Relaxed structures from a DFT study of Ti on B's site at the perfect screw dislocation in BN (F-43m)

They can include metastable forms and reference structures, such as a clean host or a free molecule. Learned potentials proposed many of the starting structures, and made any amorphous part.

The defect in the dipole's cell (B287N288Ti, net moment 1 μB), relaxed in r2SCAN:
576
Lattice="13.5706 -12.5353 1.2763 13.1723 12.5353 -1.2763 0 0 10.2107" pbc="T T T"
N 7.887 5.988 -0.597
B 9.378 6.496 -0.472
N 10.877 3.887 -0.352
N 16.78 6.048 -0.366
B 18.264 6.569 -0.441
N 9.381 8.043 -0.448
N 15.313 3.942 -0.283
B 12.351 4.423 -0.312
B 16.776 4.5 -0.348
N 12.346 5.986 -0.335
B 13.818 6.526 -0.314
N 13.813 8.088 -0.287
B 10.856 8.577 -0.337
B 15.282 8.629 -0.282
N 10.856 10.132 -0.251
N 13.869 1.827 -0.159
B 15.322 2.374 -0.206
N 15.265 10.193 -0.202
B 12.308 10.68 -0.171
N 12.467 -0.29 0.033
N 16.72 -0.322 0.039
B 9.504 0.195 0.01
B 25.108 0.225 0.003
B 2.741 0.287 0.022
B 13.902 0.255 -0.016
B 16.893 -1.835 0.203
N 8.15 -0.385 0.244
B 7.047 0.388 0.244
Ti 18.464 0.416 0.188
N 2.707 1.852 0.167
N 11.045 -2.399 0.253
B 4.158 2.398 0.252
N 4.159 3.951 0.343
B 19.957 -3.906 0.527
N 19.971 -2.344 0.508
B 8.083 -1.857 0.478
N 7.129 1.864 0.509
B 22.037 2.319 0.457
N 22.009 3.888 0.501
B 5.638 4.473 0.463
B 7.134 6.526 0.614
B 6.576 -3.893 0.761
N 6.572 -2.333 0.811
B 21.492 -1.878 0.804
N 20.46 1.83 0.77
B 8.649 2.33 0.796
N 8.64 3.891 0.768
B 19.014 4.499 0.807
N 10.123 5.969 0.849
N 19.013 6.042 0.788
N 5.088 -4.41 0.859
N 17.517 3.997 0.934
B 10.129 4.41 0.868
B 11.601 6.501 0.921
B 16.035 6.557 0.937
N 21.607 -0.413 1.008
B 17.506 2.465 0.993
N 13.1 3.908 0.996
B 14.567 4.451 0.986
N 14.563 6.014 0.961
N 11.599 8.059 0.95
N 16.03 8.116 0.961
B 13.067 8.6 1.002
B 3.55 -1.803 1.08
B 20.494 0.324 1.105
N 11.658 1.798 1.08
N 16.075 1.856 1.09
B 13.115 2.341 1.077
N 13.055 10.164 1.082
B 14.51 10.709 1.118
N 25.856 -0.289 1.243
N 10.286 -0.319 1.343
N 14.641 -0.268 1.321
N 3.497 -0.232 1.251
B 11.711 0.224 1.268
B 22.92 0.184 1.253
B 0.548 0.256 1.291
B 4.921 0.325 1.332
B 16.072 0.262 1.261
B 14.697 -1.843 1.443
N 11.866 -10.735 1.468
B 13.321 -10.194 1.471
N 13.244 -2.379 1.476
B 10.296 -1.879 1.526
N 4.905 1.879 1.526
N 13.301 -8.629 1.553
B 14.77 -8.091 1.561
N 14.763 -6.53 1.589
B 11.799 -6.036 1.631
B 16.238 -5.995 1.617
N 11.793 -4.477 1.605
N 16.231 -4.437 1.598
B 13.261 -3.943 1.553
B 17.712 -3.906 1.645
N 17.706 -2.344 1.582
N 22.8 1.774 1.588
B 10.329 -8.126 1.682
N 10.32 -6.564 1.704
N 8.836 -2.418 1.7
B 19.242 -1.874 1.713
N 19.303 -0.357 1.693
B 6.365 2.409 1.711
N 19.213 -6.514 1.765
B 8.829 -3.948 1.771
N 6.388 3.942 1.788
B 7.333 -5.991 1.942
N 20.709 -4.459 1.891
B 21.255 4.435 1.866
N 7.331 -4.439 1.952
N 19.756 3.943 2.03
B 7.886 4.434 1.958
N 7.887 5.986 1.958
B 22.208 -3.963 2.067
N 22.22 -2.436 2.14
B 19.739 2.401 2.105
B 9.378 6.495 2.082
B 18.262 6.564 2.114
N 9.38 8.042 2.108
B 4.335 -3.89 2.196
B 5.786 -1.791 2.247
N 9.426 1.778 2.229
N 10.877 3.886 2.201
B 12.351 4.422 2.241
B 16.777 4.49 2.22
N 12.346 5.985 2.218
N 16.779 6.043 2.192
B 13.818 6.525 2.24
B 10.855 8.576 2.217
N 4.317 -2.322 2.277
B 23.678 -1.885 2.308
N 18.284 1.852 2.261
B 10.893 2.316 2.281
N 15.312 3.936 2.272
N 13.813 8.087 2.266
B 15.281 8.628 2.271
N 10.852 10.132 2.304
N 13.869 1.825 2.395
B 15.323 2.369 2.355
N 15.265 10.193 2.351
B 12.305 10.679 2.383
N 1.301 -0.26 2.527
N 23.678 -0.323 2.487
N 5.696 -0.205 2.532
B 13.899 0.252 2.545
N 12.464 -0.292 2.59
N 16.873 -0.255 2.599
B 9.503 0.194 2.563
B 25.097 0.223 2.563
B 2.74 0.286 2.575
B 18.321 0.259 2.634
N 14.075 -10.71 2.706
B 15.528 -10.168 2.743
B 12.495 -1.859 2.727
N 2.707 1.852 2.72
B 11.097 -10.219 2.819
N 15.516 -8.605 2.827
N 14.009 -4.455 2.841
B 15.48 -3.921 2.838
N 11.043 -2.402 2.807
N 15.46 -2.356 2.763
B 16.925 -1.828 2.765
N 8.15 -0.386 2.797
B 7.047 0.387 2.797
B 4.158 2.397 2.805
N 11.077 -8.649 2.901
B 12.552 -8.115 2.861
B 16.984 -8.068 2.884
N 12.544 -6.553 2.887
N 16.982 -6.513 2.916
B 14.017 -6.017 2.865
B 11.048 -3.958 2.892
N 4.159 3.95 2.897
B 9.573 -6.035 3.026
B 18.464 -5.99 2.996
N 9.573 -4.486 3.004
N 18.462 -4.437 2.983
B 8.083 -1.858 3.031
B 22.016 2.326 3.029
B 5.638 4.471 3.017
N 8.082 -6.542 3.148
B 19.959 -3.936 3.102
N 19.961 -2.394 3.077
N 7.129 1.863 3.062
N 22.008 3.89 3.056
B 7.136 6.521 3.171
B 6.575 -3.896 3.314
N 20.491 1.856 3.318
B 8.649 2.329 3.349
N 8.64 3.89 3.321
N 19.01 6.029 3.338
N 5.087 -4.413 3.412
N 6.572 -2.334 3.364
B 21.468 -1.878 3.366
B 10.129 4.409 3.421
B 19.007 4.476 3.358
N 10.123 5.968 3.402
N 13.098 3.908 3.548
N 17.528 3.95 3.471
B 14.566 4.448 3.54
N 14.562 6.012 3.514
B 11.601 6.5 3.474
B 16.035 6.554 3.489
N 11.599 8.059 3.502
N 16.03 8.115 3.513
B 3.55 -1.803 3.633
N 21.523 -0.397 3.574
B 20.41 0.37 3.591
N 11.657 1.798 3.632
B 13.114 2.341 3.631
B 17.517 2.39 3.564
B 13.067 8.6 3.554
N 13.055 10.164 3.634
N 16.072 1.848 3.651
B 14.509 10.709 3.67
N 25.85 -0.29 3.798
N 3.497 -0.233 3.804
B 11.709 0.224 3.821
B 22.876 0.188 3.812
B 0.545 0.257 3.844
B 16.102 0.275 3.817
N 10.285 -0.32 3.897
N 14.662 -0.266 3.858
B 4.921 0.324 3.885
N 11.86 -10.738 4.022
B 13.318 -10.195 4.023
N 13.248 -2.376 4.026
B 14.703 -1.835 3.992
N 19.06 -0.222 3.95
N 13.3 -8.63 4.105
B 14.769 -8.091 4.113
N 14.762 -6.53 4.142
N 16.229 -4.434 4.15
B 13.263 -3.94 4.105
N 17.689 -2.341 4.126
B 10.295 -1.88 4.079
N 22.796 1.775 4.146
N 4.905 1.878 4.079
B 10.326 -8.125 4.234
B 11.798 -6.036 4.184
B 16.236 -5.995 4.169
N 11.794 -4.477 4.158
B 17.707 -3.909 4.197
B 19.168 -1.825 4.188
N 10.318 -6.565 4.257
N 19.213 -6.517 4.32
B 8.828 -3.951 4.323
N 8.835 -2.42 4.253
B 6.365 2.408 4.264
N 6.388 3.942 4.341
N 20.708 -4.465 4.447
B 21.253 4.44 4.42
B 7.328 -6 4.494
N 7.329 -4.444 4.504
B 7.886 4.433 4.512
N 7.887 5.986 4.511
B 22.206 -3.96 4.62
N 19.756 3.948 4.585
B 9.378 6.496 4.634
B 4.335 -3.891 4.748
N 22.212 -2.426 4.691
B 19.732 2.41 4.659
N 16.781 6.035 4.736
B 18.262 6.56 4.663
N 9.379 8.045 4.658
N 4.317 -2.323 4.829
B 5.786 -1.792 4.799
N 9.425 1.777 4.782
N 18.267 1.884 4.84
B 10.893 2.316 4.834
N 10.877 3.886 4.754
N 15.313 3.934 4.823
B 12.351 4.422 4.794
B 16.782 4.475 4.764
N 12.345 5.985 4.77
B 13.818 6.525 4.791
N 13.813 8.088 4.817
B 10.855 8.578 4.768
B 15.282 8.629 4.822
B 23.672 -1.882 4.86
N 13.868 1.825 4.947
B 15.322 2.369 4.909
N 10.852 10.134 4.854
N 15.265 10.194 4.902
B 12.305 10.68 4.934
N 23.658 -0.321 5.038
N 1.3 -0.259 5.079
N 12.468 -0.291 5.138
N 5.696 -0.205 5.085
N 16.851 -0.238 5.142
B 9.502 0.193 5.116
B 25.087 0.225 5.114
B 2.74 0.287 5.127
B 13.908 0.254 5.092
B 18.28 0.316 5.093
N 14.073 -10.711 5.259
B 15.527 -10.168 5.296
N 15.458 -2.351 5.314
B 12.498 -1.858 5.278
B 16.915 -1.812 5.312
N 8.149 -0.386 5.349
N 2.706 1.852 5.272
B 11.092 -10.22 5.372
N 15.515 -8.605 5.379
B 12.55 -8.115 5.413
B 16.984 -8.067 5.436
N 12.543 -6.552 5.439
B 14.017 -6.016 5.417
N 14.01 -4.453 5.394
B 11.049 -3.957 5.444
B 15.479 -3.917 5.391
N 11.044 -2.401 5.359
B 7.047 0.387 5.35
B 4.158 2.398 5.358
N 4.159 3.951 5.449
N 11.075 -8.649 5.453
N 16.983 -6.51 5.468
B 18.464 -5.987 5.548
N 18.461 -4.428 5.532
B 9.573 -6.034 5.578
N 9.573 -4.485 5.557
B 19.951 -3.915 5.638
N 19.944 -2.349 5.589
B 8.082 -1.859 5.583
N 7.129 1.863 5.615
B 22.017 2.332 5.581
N 22.01 3.896 5.609
B 5.638 4.473 5.569
N 8.082 -6.54 5.702
B 7.134 6.528 5.719
B 6.575 -3.897 5.865
N 6.572 -2.335 5.915
B 21.457 -1.863 5.914
N 20.497 1.868 5.862
B 8.649 2.329 5.901
N 8.64 3.89 5.874
B 19.006 4.486 5.908
N 19.011 6.036 5.89
N 5.087 -4.415 5.962
N 17.525 3.968 6.022
B 10.129 4.41 5.973
N 10.123 5.969 5.953
B 11.602 6.501 6.026
B 16.034 6.558 6.035
N 21.514 -0.385 6.142
B 20.407 0.389 6.13
B 17.523 2.412 6.11
N 13.098 3.909 6.1
B 14.566 4.45 6.09
N 14.562 6.014 6.064
N 11.6 8.06 6.054
N 16.03 8.118 6.062
B 13.068 8.601 6.106
B 3.551 -1.802 6.185
N 11.656 1.798 6.184
N 16.069 1.857 6.205
B 13.113 2.341 6.182
N 13.057 10.164 6.185
B 14.511 10.709 6.222
N 25.848 -0.289 6.347
N 10.285 -0.32 6.447
N 14.658 -0.262 6.409
N 3.497 -0.232 6.356
N 19.047 -0.196 6.377
B 11.71 0.224 6.371
B 22.874 0.194 6.373
B 0.545 0.257 6.395
B 4.921 0.325 6.437
B 16.096 0.285 6.363
B 14.701 -1.831 6.544
N 11.858 -10.737 6.574
B 13.317 -10.195 6.576
N 13.248 -2.374 6.579
B 10.295 -1.879 6.631
N 4.906 1.879 6.631
N 13.3 -8.629 6.658
B 14.769 -8.091 6.665
N 14.763 -6.528 6.694
B 11.799 -6.034 6.736
B 16.237 -5.993 6.722
N 11.794 -4.475 6.71
N 16.231 -4.43 6.701
B 13.263 -3.938 6.658
B 17.708 -3.902 6.747
N 17.686 -2.329 6.668
B 19.15 -1.794 6.692
N 22.797 1.782 6.701
B 10.326 -8.123 6.787
N 10.319 -6.563 6.809
N 8.835 -2.418 6.805
B 6.366 2.409 6.816
N 19.213 -6.513 6.871
B 8.828 -3.949 6.875
N 6.388 3.943 6.893
B 7.329 -5.995 7.046
N 20.706 -4.453 6.99
B 21.258 4.448 6.971
N 7.33 -4.441 7.056
N 19.76 3.961 7.134
B 7.886 4.436 7.063
N 7.887 5.99 7.061
B 22.205 -3.955 7.169
N 22.213 -2.422 7.238
B 19.738 2.425 7.203
B 9.378 6.497 7.185
B 18.263 6.57 7.213
N 9.381 8.045 7.207
B 4.335 -3.89 7.298
N 9.425 1.778 7.334
N 10.877 3.887 7.306
B 12.351 4.422 7.346
B 16.775 4.504 7.304
N 12.346 5.986 7.322
N 16.778 6.052 7.283
B 13.818 6.526 7.343
B 10.857 8.578 7.319
N 4.318 -2.321 7.381
B 23.675 -1.88 7.409
B 5.787 -1.791 7.351
N 18.271 1.905 7.376
B 10.893 2.317 7.386
N 15.31 3.942 7.373
N 13.814 8.088 7.37
B 15.282 8.629 7.374
N 10.857 10.134 7.403
N 13.866 1.827 7.498
B 15.32 2.374 7.458
N 15.265 10.194 7.454
B 12.31 10.68 7.484
N 1.302 -0.259 7.63
N 23.667 -0.319 7.588
N 5.696 -0.204 7.637
B 13.901 0.255 7.641
B 18.284 0.331 7.578
N 12.464 -0.29 7.688
N 16.854 -0.231 7.682
B 9.503 0.194 7.668
B 25.093 0.226 7.664
B 2.741 0.287 7.679
N 14.073 -10.71 7.81
B 15.527 -10.167 7.848
B 12.496 -1.857 7.829
N 2.707 1.853 7.825
B 11.094 -10.217 7.925
N 15.516 -8.604 7.932
N 14.011 -4.452 7.946
B 15.481 -3.915 7.944
N 11.044 -2.4 7.911
N 15.459 -2.348 7.866
B 16.916 -1.803 7.859
N 8.15 -0.385 7.901
B 7.047 0.388 7.902
B 4.158 2.399 7.91
N 11.077 -8.647 8.005
B 12.552 -8.114 7.966
B 16.985 -8.066 7.989
N 12.545 -6.551 7.991
N 16.984 -6.509 8.02
B 14.018 -6.015 7.97
B 11.049 -3.956 7.997
N 4.16 3.952 8.001
B 9.575 -6.031 8.131
B 18.465 -5.984 8.099
N 9.574 -4.482 8.109
N 18.462 -4.424 8.082
N 19.957 -2.355 8.138
B 8.083 -1.857 8.136
B 22.027 2.342 8.129
B 5.638 4.474 8.121
B 19.955 -3.911 8.185
N 7.129 1.864 8.168
N 22.019 3.906 8.16
N 8.084 -6.533 8.254
B 7.134 6.53 8.271
B 6.576 -3.893 8.417
N 20.517 1.889 8.402
N 8.64 3.891 8.426
N 19.015 6.049 8.441
N 5.088 -4.409 8.514
N 6.573 -2.332 8.468
B 21.472 -1.861 8.467
B 8.649 2.33 8.454
N 17.514 4.015 8.55
B 10.129 4.41 8.526
B 19.012 4.508 8.453
N 10.123 5.969 8.506
B 20.455 0.387 8.625
B 17.511 2.479 8.618
B 14.566 4.453 8.642
N 14.563 6.016 8.618
B 11.602 6.501 8.579
B 16.035 6.56 8.59
N 11.6 8.06 8.607
N 16.031 8.118 8.617
B 3.551 -1.802 8.737
N 21.555 -0.389 8.711
N 11.657 1.799 8.737
B 13.114 2.342 8.734
N 13.099 3.909 8.653
B 13.068 8.601 8.659
N 13.057 10.164 8.739
N 19.132 -0.21 8.755
N 16.072 1.865 8.754
B 14.51 10.709 8.775
N 25.857 -0.288 8.896
N 3.497 -0.232 8.908
B 11.711 0.225 8.924
B 22.896 0.19 8.933
B 0.55 0.257 8.945
B 16.092 0.277 8.909
N 10.286 -0.319 9.001
N 14.646 -0.26 8.952
B 4.921 0.325 8.99
N 11.86 -10.736 9.127
B 13.319 -10.194 9.128
N 13.245 -2.376 9.131
B 14.697 -1.836 9.096
N 13.301 -8.629 9.21
B 14.77 -8.091 9.218
N 14.763 -6.529 9.247
B 13.262 -3.94 9.211
N 17.688 -2.326 9.216
B 10.296 -1.878 9.183
B 19.154 -1.794 9.225
N 4.905 1.879 9.184
B 10.33 -8.118 9.339
B 11.8 -6.034 9.289
B 16.238 -5.993 9.274
N 11.795 -4.475 9.262
N 16.231 -4.432 9.254
B 17.711 -3.901 9.299
N 22.802 1.782 9.255
N 10.322 -6.559 9.361
N 19.214 -6.511 9.423
B 8.83 -3.946 9.428
N 8.836 -2.416 9.357
B 6.365 2.41 9.369
N 6.388 3.943 9.445
N 20.709 -4.452 9.543
B 21.269 4.464 9.522
B 7.334 -5.987 9.599
N 7.332 -4.436 9.609
B 7.886 4.436 9.615
B 22.21 -3.959 9.72
B 19.76 2.48 9.726
N 19.79 3.998 9.683
N 22.227 -2.433 9.788
N 18.275 2.157 9.85
B 4.336 -3.888 9.852
N 4.318 -2.321 9.934
B 5.787 -1.79 9.904
N 9.426 1.778 9.887
B 10.893 2.317 9.939
B 23.686 -1.883 9.96
N 23.698 -0.32 10.137
N 1.302 -0.259 10.183
N 5.696 -0.204 10.19
N 14.075 -10.71 10.363
B 15.528 -10.167 10.4
N 15.444 -2.381 10.424
B 12.497 -1.858 10.384
B 11.099 -10.216 10.478
N 15.516 -8.604 10.484
B 12.552 -8.114 10.519
B 16.985 -8.066 10.541
N 12.543 -6.553 10.544
B 14.015 -6.019 10.523
N 14.005 -4.461 10.499
B 11.05 -3.955 10.55
B 15.472 -3.929 10.498
N 11.079 -8.647 10.558
N 16.984 -6.509 10.573
N 18.464 -4.423 10.634
B 9.578 -6.026 10.684
B 18.466 -5.984 10.651
N 9.577 -4.48 10.662
N 8.093 -6.523 10.807
